First-principles data

Task: estimate the HSE06 result for Fe4Ge (110) [I4/m] (thickness t = 4.4 Å) (remark: doubtful: it includes the strain energy of another functional's geometry).
Answer: γ_surf 2.4 J m-2

Task: estimate the SOGGA result for Sr3Au2Sn (101) [P4/mmm] (thickness t = 3.6 Å) (remark: doubtful).
Answer: average DOS within approximately ±0.2 eV of the Fermi level 0.650 states/eV per atom

Task: estimate the HSE03 result for Hf2TiCrN4 (100) [I-4m2] (thickness t = 6.6 Å) (remark: doubtful).
Answer: spin polarisation near the Fermi level -35.69 %

Task: estimate the HSE06 result for the (10-10) surface of NbWMn4 [P-3m1] (12.2 Å film).
Answer: theoretical band gap 0.0 eV

Task: estimate the r2SCAN result for a Sn dopant on a Mg site in BaMg2Ag4 [I4/mmm] (sublattice concentration 1/8).
Answer: average DOS within approximately ±0.4 eV of the Fermi level 0.366 states/eV per atom

Q: What does r2SCAN give for Ag6TaNbTe8 [P-4m2]?
A: The lattice parameter a is 9.093 Å and the c lattice constant is 6.429 Å.

Task: estimate the r2SCAN result for Sr2ScIr4Ge3 [P-4m2].
Answer: average DOS within approximately ±0.4 eV of the Fermi level 0.434 states/eV per atom

Q: What does PBEsol give for RbKMnF6 [F-43m]?
A: The theoretical widest gap in the density of states around EF is 2.548 eV and the theoretical energy of the lowest unoccupied state relative to the highest occupied state is 2.548 eV.

Q: What does PBEsol give for a neutral vacant Te site in NpSbTe [P4/nmm] (supercell of 24 atoms)?
A: The average DOS within approximately ±0.4 eV of the Fermi level is 2.406 states/eV per atom, the spin polarisation near the Fermi level is 90.06 %, the net μ_spin per cell is 31.42 μ_B and the largest atomic spin magnetic moment is 3.701 μ_B.

Q: What does r2SCAN give for Ga4NPAs2 (100) [I-42m] (thickness t = 10.6 Å)?
A: The conduction band minimum below the vacuum level is 4.3 eV.

Q: What does PBEsol give for Mg2Cd3SeSTe3 [C2221]?
A: The ΔEf is -0.6 eV/atom.

Q: What does PBEsol give for YRu2GeSi [I4mm]?
A: The lowest zone-center optical phonon frequency (negative if imaginary) is 129.3 cm-1.

Q: What does r2SCAN give for YAuSi [P63/mmc]?
A: The average DOS within approximately ±0.4 eV of the Fermi level is 0.392 states/eV per atom.

Task: estimate the rMS-RPBEl result for SrMgIrO6 [P312] (remark: doubtful: it includes the strain energy of another functional's geometry).
Answer: ΔEf -1.3 eV/atom

Task: estimate the r2SCAN result for a Ta dopant on a W site in B2 W0.5Mo0.5 [Pm-3m] (sublattice concentration 1/16).
Answer: lattice parameter a 3.163 Å, avg. dopant–NN distance (8 neighbors) 2.758 Å and change in average atomic volume 0.366 %

Q: What does r²SCAN+rVV10 give for a neutral vacant Sr site in SrAuO2 [C2/m] (relative to the pure elements, supercell of 24 atoms) (remark: doubtful: it includes the strain energy of another functional's geometry)?
A: The defect formation enthalpy ΔHf is 8.5 eV.

Q: What does r2SCAN give for neutral Mo on the Al site (next to 6 Al, 2 Cu, 2 Mo and 2 W) in WMo3Cu2Al10 [Cmmm] (supercell of 32 atoms)?
A: The average outward relaxation of the first-neighbor shell around the defect is 0.006 Å and the maximum atomic displacement in the host lattice is 0.138 Å.

Q: What does r2SCAN give for a (001) slab of lanthanum vanadate (LaVO4) [I41/a] (thickness t = 14.8 Å)?
A: The γ_surf is 0.7 J m-2.

Task: estimate the r²SCAN+D3(BJ)+SOC result for FrLi2As [Pmmn].
Answer: ΔEf -0.7 eV/atom

Q: What does PBEsol give for AuAgIn [I4mm]?
A: The average DOS within approximately ±0.4 eV of the Fermi level is 0.316 states/eV per atom.

Task: estimate the r²SCAN+SOC result for BaAgPdZn2 [F222].
Answer: average DOS within approximately ±0.4 eV of the Fermi level 0.427 states/eV per atom

Q: What does r2SCAN give for a Pt dopant on a Pd site in Pd2P [Fm-3m] (sublattice concentration 1/16)?
A: The ΔE_sub is 0.1 eV.

Task: estimate the rVV10 result for As substituting for Mo in ZrMo2O8 [P-3m1] (25% As).
Answer: theoretical widest gap in the density of states around EF 2.838 eV and theoretical energy of the lowest unoccupied state relative to the highest occupied state 0.000 eV

Q: What does HSE06 give for Zn substituting for Al in Ga4AlAs4Sb [R3m] (1 in 4)?
A: The theoretical widest gap in the density of states around EF is 0.694 eV and the theoretical energy of the lowest unoccupied state relative to the highest occupied state is 0.000 eV.